Calculated properties

PBEsol on HSE06 geometries predicts that a defect pair of an In atom occupying a Sn lattice site and an In atom occupying a Sn lattice site in rutile O2Sn (P4_2/mnm, tetragonal) (charge +1, spin 3/2, about C1 symmetry, nucleus: In with 6 O at 2.07 to 2.30 Å, part of the defect, 2.29 Å from the atom with the most spin) (remark: a lower, rearranged state exists; a state with opposed spins is lower; the ground state is unsure; not a gapped ground state in this method) has a CQ(¹¹⁵In) of 183 MHz and a N↑ − N↓ in the atom's Voronoi cell of -0.008 electrons. hybrid DFT (HSE06) predicts that a defect pair of a Mo atom occupying an In lattice site and a N atom occupying an O lattice site in bixbyite In2O3 (charge +1, spin 1/2, on the In site with 6 O at a mean 2.19 Å, about C1 symmetry, nucleus: In with 6 O at 2.12 to 2.24 Å, 3.95 Å from the atom with the most spin) has a CQ(¹¹⁵In) of -123 MHz, an electric field gradient asymmetry parameter of 0.39, a N↑ − N↓ in the atom's Voronoi cell of 0.003 electrons, an atomic s spin population ρs (PAW sphere) of 0.002 electrons and a p-orbital spin population in the atom's PAW sphere of 0.001 electrons. hybrid DFT (HSE06) gives a defect pair of a Fe atom occupying a Ga lattice site and an In atom occupying a Ga lattice site in monoclinic Ga2O3 (charge +1, spin 2, on the Ga site with 6 O at a mean 2.00 Å and the Ga site with 6 O at a mean 2.00 Å, about C1 symmetry, nucleus: In with 6 O at 2.06 to 2.21 Å, part of the defect, 3.12 Å from the atom with the most spin) (remark: the ground state is unsure) a CQ(¹¹⁵In) of 168 MHz, an electric field gradient asymmetry parameter of 0.30, a N↑ − N↓ in the atom's Voronoi cell of 0.004 electrons, an atomic s spin population ρs (PAW sphere) of 0.003 electrons and a p-orbital spin population in the atom's PAW sphere of 0.002 electrons. PBEsol on HSE06 geometries predicts that a defect pair of a Sn atom occupying a Ga lattice site and a Zn-on-Ga antisite in GaInO4Zn (P2/m, monoclinic) (Ga and Zn ordered in rows, charge +1, spin 1/2, about C1 symmetry, nucleus: In with 6 O at 2.15 to 2.23 Å, 4.64 Å from the atom with the most spin) has a CQ(¹¹⁵In) of 179 MHz and a N↑ − N↓ in the atom's Voronoi cell of 0.000 electrons.